Calculated properties

Crystal; Symmetry; System; Functional; Result
Rb4ZnCdSiSn; Cm; -; MACE-MPA-0 (machine-learned potential); E_f -0.06 eV atom⁻¹
C14H8Se2; P2_1/c; (100)-plane biaxial strain: -1%; DFT (LDA); conduction-band effective mass 2.17 m_0